Benchmark for KCd(OCN)3 (Pnma)

Density. Calculations give 2.81 g/cm³ with r2SCAN+rVV10 and 2.73 g/cm³ with r2SCAN. In the lab it is 2.65 g/cm³.